Calculated properties

We ran r2SCAN on the (001) Cu2ZrS3 surface [C2/m, monoclinic] (6.4 Å film) and found that its CBM depth below vacuum is 4.01 eV.

We ran r2SCAN on the Si_P defect (site 1 of 3) in Ga4Al2P3As3 [Pm, monoclinic] (1 in 6) and found that its calculated largest energy gap near the Fermi level is 1.135 eV and its calculated HOMO-LUMO gap is 0.000 eV.

When the (110) CoPt5 surface [P4/mmm, tetragonal] (7.7 Å film) is calculated with EAM (force field), the surface formation energy is 2.30 J/m2.

When the (11-20) CuZnAs surface [P63mc, hexagonal] (6.2 Å film) is calculated with PBEsol, the N(E) within ~0.4 eV of EF is 0.210 states/eV per atom.

When the Au_Pd defect (12-fold site) in Pd7SnP2 [Fmmm, orthorhombic] (1 in 21) is calculated with r2SCAN, the length of lattice vector a is 5.692 Å, the unit-cell parameter b is 5.644 Å, the lattice parameter c is 19.48 Å, the mean dopant-site bond length (CN = 12) is 2.881 Å and the volume change per atom is 0.801 %.

We ran PET-OMat-S (machine-learned potential) on VWRu [P4/nmm, tetragonal] and found that its lowest optical phonon frequency at Γ (imaginary shown as negative) is 86.56 cm⁻¹.

When the V_Y^{0} defect in LaYO3 [P-6m2, hexagonal] (30-atom cell) is calculated with MS-PBEl, the net spin magnetisation per cell is 3 Bohr magnetons and the highest spin magnetic moment among all atomic sites is 0.214 Bohr magnetons.

When Hf4SiC2 [Cmcm] is calculated with r2SCAN, the density is 11.78 g/cm3, the average nearest-neighbour interatomic distance is 2.329 Å, the length of lattice vector a is 3.375 Å and the average nearest-neighbor distance around Hf (CN = 2) is 2.297 Å.